At the r2SCAN level, Zn<sub>4</sub>Pt<sub>4</sub>Sr<sub>3</sub> (I-42m) shows a density of states N(E) averaged over approximately E<sub>F</sub> ± 0.4 eV of 0.333 states/eV per atom.

According to HSE06, a neutral Al-on-Sc antisite in AlPt<sub>2</sub>ScCa (I-4m2) (periodic cell with 25 atoms) has a density of states N(E) averaged over approximately E<sub>F</sub> ± 0.4 eV of 0.408 states/eV per atom.